1. Be9Mg2Ga [P-62m]: r²SCAN (remark: doubtful: the cell and its end members may not have kept one structure) E_mix (ref. Be3Mg and Be3Ga, both P-6m2) -68.00 meV per atom